DFT results

Formula  Space group  Case  Method  Result
Mn5Pd  P-62m  -  GGA-PBEsol  C33 535.4 GPa; C44 132.3 GPa; Poisson's ratio (Hill) 0.323; polycrystalline P-wave velocity 6.843 km s⁻¹; transverse elastic wave velocity in the polycrystal 3.499 km s⁻¹; Θ_D (elastic) 524.8 K
hexagonal BaAu2Si  P63/mmc  -  r²SCAN  C33 92.18 GPa; C44 20.07 GPa; Poisson's ratio (Hill) 0.343; polycrystalline P-wave velocity 3.209 km s⁻¹; transverse elastic wave velocity in the polycrystal 1.567 km s⁻¹; Θ_D (elastic) 180.0 K
rhombohedral LiOH  R3m  -  BLYP  C33 96.88 GPa; C44 17.89 GPa; Poisson's ratio (Hill) 0.259; polycrystalline P-wave velocity 6.926 km s⁻¹; transverse elastic wave velocity in the polycrystal 3.952 km s⁻¹; Θ_D (elastic) 651.1 K
tetragonal Ru8Si  I4/mmm  -  GGA-PBEsol  C33 496.3 GPa; C44 178.5 GPa; Poisson's ratio (Hill) 0.292; polycrystalline P-wave velocity 6.640 km s⁻¹; transverse elastic wave velocity in the polycrystal 3.596 km s⁻¹; Θ_D (elastic) 504.1 K
Na2CdSnCl6  R3  -  r²SCAN  C33 40.22 GPa; C44 12.75 GPa; Poisson's ratio (Hill) 0.351; polycrystalline P-wave velocity 3.719 km s⁻¹; transverse elastic wave velocity in the polycrystal 1.784 km s⁻¹; Θ_D (elastic) 201.2 K
trigonal GeSi4C5  P3m1  constrained to the SnSi4C5 lattice  r²SCAN  C33 446.1 GPa; C44 152.6 GPa; Poisson's ratio (Hill) 0.104; polycrystalline P-wave velocity 10.57 km s⁻¹; transverse elastic wave velocity in the polycrystal 7.027 km s⁻¹; Θ_D (elastic) 1016 K
ReIr8  I4/mmm  -  GGA-PBEsol  C33 650.0 GPa; C44 293.8 GPa; Poisson's ratio (Hill) 0.237; polycrystalline P-wave velocity 5.639 km s⁻¹; transverse elastic wave velocity in the polycrystal 3.311 km s⁻¹; Θ_D (elastic) 452.5 K
rhombohedral BiAlCl6  R-3  -  HSE06  C33 59.25 GPa; C44 28.73 GPa; Poisson's ratio (Hill) 0.201; polycrystalline P-wave velocity 3.684 km s⁻¹; transverse elastic wave velocity in the polycrystal 2.255 km s⁻¹; Θ_D (elastic) 253.7 K
hexagonal V2CS  P63/mmc  -  GGA-PBEsol  C33 352.0 GPa; C44 147.7 GPa; Poisson's ratio (Hill) 0.263; polycrystalline P-wave velocity 8.325 km s⁻¹; transverse elastic wave velocity in the polycrystal 4.722 km s⁻¹; Θ_D (elastic) 704.9 K
tetragonal Ba2Ag2Pd2Sb3  I-4m2  -  GGA-PBEsol  C33 101.0 GPa; C44 24.87 GPa; Poisson's ratio (Hill) 0.312; polycrystalline P-wave velocity 3.605 km s⁻¹; transverse elastic wave velocity in the polycrystal 1.884 km s⁻¹; Θ_D (elastic) 210.9 K
tetragonal Ti3MoRu2  P4/mmm  -  GGA-PBEsol  C33 373.5 GPa; C44 76.98 GPa; Poisson's ratio (Hill) 0.321; polycrystalline P-wave velocity 6.293 km s⁻¹; transverse elastic wave velocity in the polycrystal 3.230 km s⁻¹; Θ_D (elastic) 441.7 K
Hf3TiSe8  R-3m  -  r2SCAN+D3(BJ)  C33 36.08 GPa; C44 4.41 GPa; Poisson's ratio (Hill) 0.276
hexagonal NbNi7  P-6m2  -  GGA-PBEsol  C33 406.3 GPa; C44 70.06 GPa; Poisson's ratio (Hill) 0.333; polycrystalline P-wave velocity 6.073 km s⁻¹; transverse elastic wave velocity in the polycrystal 3.037 km s⁻¹; Θ_D (elastic) 454.1 K
tetragonal BaNiPb3  I4mm  -  r²SCAN  C33 81.85 GPa; C44 21.63 GPa; Poisson's ratio (Hill) 0.299; polycrystalline P-wave velocity 2.942 km s⁻¹; transverse elastic wave velocity in the polycrystal 1.574 km s⁻¹; Θ_D (elastic) 172.0 K
YScSe  P4/nmm  on the lattice of YScTe  r²SCAN  C33 70.75 GPa; C44 33.59 GPa; Poisson's ratio (Hill) 0.191; polycrystalline P-wave velocity 4.002 km s⁻¹; transverse elastic wave velocity in the polycrystal 2.474 km s⁻¹; Θ_D (elastic) 277.3 K
tetragonal CuCd2GaTe4  I-42m  -  r²SCAN  C33 64.19 GPa; C44 25.49 GPa; Poisson's ratio (Hill) 0.316; polycrystalline P-wave velocity 3.499 km s⁻¹; transverse elastic wave velocity in the polycrystal 1.814 km s⁻¹; Θ_D (elastic) 192.1 K
CsNa2BiSe4  I-42m  -  r²SCAN  C33 20.12 GPa; C44 6.33 GPa; Poisson's ratio (Hill) 0.312; polycrystalline P-wave velocity 2.591 km s⁻¹; transverse elastic wave velocity in the polycrystal 1.353 km s⁻¹; Θ_D (elastic) 138.0 K
tetragonal RbKBa2P2  P-4m2  -  GGA-PBEsol  C33 47.96 GPa; C44 8.00 GPa; Poisson's ratio (Hill) 0.311; polycrystalline P-wave velocity 3.388 km s⁻¹; transverse elastic wave velocity in the polycrystal 1.775 km s⁻¹; Θ_D (elastic) 178.1 K
rhombohedral Hf5C4O  R-3m  constrained to the Ti5C4O lattice  GGA-PBEsol  C33 758.0 GPa; C44 366.2 GPa; Poisson's ratio (Hill) 0.276; polycrystalline P-wave velocity 7.424 km s⁻¹; transverse elastic wave velocity in the polycrystal 4.130 km s⁻¹; Θ_D (elastic) 638.4 K
tetragonal CH4N2S  P4/nmm  -  rev-vdW-DF2  C33 50.24 GPa; C44 5.99 GPa; Poisson's ratio (Hill) 0.329
Cd2TeCl2  P-3m1  -  r2SCAN+D3(BJ)  C33 32.99 GPa; C44 13.60 GPa; Poisson's ratio (Hill) 0.283; polycrystalline P-wave velocity 3.149 km s⁻¹; transverse elastic wave velocity in the polycrystal 1.731 km s⁻¹; Θ_D (elastic) 193.7 K
tetragonal ScAgGe2  P4/nmm  -  GGA-PBEsol  C33 145.1 GPa; C44 52.35 GPa; Poisson's ratio (Hill) 0.280; polycrystalline P-wave velocity 4.780 km s⁻¹; transverse elastic wave velocity in the polycrystal 2.644 km s⁻¹; Θ_D (elastic) 337.4 K
tetragonal InAlPSb  P-4m2  constrained to the InGaPSb lattice  GGA-PBEsol  C33 87.27 GPa; C44 36.25 GPa; Poisson's ratio (Hill) 0.293; polycrystalline P-wave velocity 4.694 km s⁻¹; transverse elastic wave velocity in the polycrystal 2.541 km s⁻¹; Θ_D (elastic) 281.9 K
tetragonal Hf2Cu2AlSiAs2  P-4m2  -  GGA-PBEsol  C33 179.9 GPa; C44 84.00 GPa; Poisson's ratio (Hill) 0.257; polycrystalline P-wave velocity 5.133 km s⁻¹; transverse elastic wave velocity in the polycrystal 2.937 km s⁻¹; Θ_D (elastic) 387.9 K
trigonal Ta3Zr2CN4  P3m1  -  GGA-PBEsol  C33 750.0 GPa; C44 130.4 GPa; Poisson's ratio (Hill) 0.249; polycrystalline P-wave velocity 6.729 km s⁻¹; transverse elastic wave velocity in the polycrystal 3.889 km s⁻¹; Θ_D (elastic) 572.9 K
trigonal V2Ti4C3N3  P3m1  -  GGA-PBEsol  C33 711.3 GPa; C44 59.96 GPa; Poisson's ratio (Hill) 0.306; polycrystalline P-wave velocity 8.958 km s⁻¹; transverse elastic wave velocity in the polycrystal 4.736 km s⁻¹; Θ_D (elastic) 743.4 K
trigonal InB2NSb2  P3m1  -  HSE06  C33 238.8 GPa; C44 51.50 GPa; Poisson's ratio (Hill) 0.233; polycrystalline P-wave velocity 5.573 km s⁻¹; transverse elastic wave velocity in the polycrystal 3.290 km s⁻¹; Θ_D (elastic) 418.9 K
tetragonal La12In3Al  P4/mmm  -  GGA-PBEsol  C33 63.93 GPa; C44 28.03 GPa; Poisson's ratio (Hill) 0.284; polycrystalline P-wave velocity 3.231 km s⁻¹; transverse elastic wave velocity in the polycrystal 1.775 km s⁻¹; Θ_D (elastic) 189.1 K
trigonal Ta2VSiC4  P3m1  -  GGA-PBEsol  C33 339.4 GPa; C44 56.46 GPa; Poisson's ratio (Hill) 0.337; polycrystalline P-wave velocity 6.226 km s⁻¹; transverse elastic wave velocity in the polycrystal 3.089 km s⁻¹; Θ_D (elastic) 447.9 K
hexagonal Cr2ZnN  P63/mmc  -  optB88-vdW  C33 326.3 GPa; C44 100.2 GPa; Poisson's ratio (Hill) 0.283; polycrystalline P-wave velocity 6.359 km s⁻¹; transverse elastic wave velocity in the polycrystal 3.497 km s⁻¹; Θ_D (elastic) 527.2 K
trigonal InS  P-3m1  -  rev-vdW-DF2  C33 30.30 GPa; C44 12.72 GPa; Poisson's ratio (Hill) 0.254
Zr2Ge  P4/nmm  -  GGA-PBEsol  C33 280.9 GPa; C44 70.93 GPa; Poisson's ratio (Hill) 0.287; polycrystalline P-wave velocity 5.367 km s⁻¹; transverse elastic wave velocity in the polycrystal 2.931 km s⁻¹; Θ_D (elastic) 361.7 K